Ag6InSb (P4/mmm), neutral Sb vacancy, 32-atom cell, from the pure elements
functional: rMS-RPBEl
remark: doubtful: it includes the strain energy of another functional's geometry
defect formation enthalpy ΔHf: 0.96 eV

(110) Ca3Al2Ge4 surface (C2/m, no. 12), 3.8 Å thick layer
functional: HSE06
electron affinity (EA): 2.90 eV

Y2Co3ZnGe4 (P-4m2, no. 115)
functional: r2SCAN
near-Fermi-level density of states (DOS, window half-width ≈ 0.4 eV): 0.571 states/eV per atom
spin polarization near the Fermi level: -10.78 %
largest atomic spin magnetic moment: 1.598 Bohr magnetons

Sc3AlN4 (Pmmn), (010) surface, 11.1 Å film
functional: HSE06
calculated band gap: 1.53 eV

Zr5TiN6 (P-3m1, no. 164), substitutional Hf impurity at the Ti site (HfTi), sublattice concentration 1/4
functional: r2SCAN
remark: doubtful
ΔE_sub: -0.20 eV

BeAl2SiN4 (I-42m, no. 121)
functional: OFR2
calculated widest DOS gap near the Fermi level EF: 3.533 eV
calculated E_gap (HOMO-LUMO): 3.533 eV

LaYRhCu (F-43m), (110) surface, 4.9 Å film
functional: HSE06
remark: doubtful: it includes the strain energy of another functional's geometry
surface energy per unit area: 0.73 J m⁻²

Ti5Ni3 (P4/mmm, no. 123), substitutional Mn impurity at the Ti site (MnTi) (14-fold site), sublattice concentration 1/20
functional: BEEF-vdW
remark: doubtful: it includes the strain energy of another functional's geometry
ΔE_sub: 0.65 eV

InGa4As4Sb (Cm), (010) surface, 8.2 Å film
functional: HSE06
calculated smallest direct gap: 1.721 eV

Mn3Ga4 (R-3m)
functional: HISS
calculated band gap: 0.00 eV

Ba2IrO6 (Fm-3m, no. 225), neutral Ba self-interstitial (Ba_i), relative to the pure elements, supercell of 72 atoms
functional: BEEF-vdW
remark: doubtful: it includes the strain energy of another functional's geometry
defect formation enthalpy ΔHf: -3.95 eV

InAl4BAs6 (P3m1, no. 156), substitutional Sn impurity at the As site (SnAs) (site 4 of 6), sublattice concentration 1/24
functional: r2SCAN
a-axis lattice constant: 3.983 Å
c-axis lattice parameter: 19.71 Å
average of the 4 shortest interatomic distances from the doping site: 2.611 Å
relative change in volume per atom: 1.089 %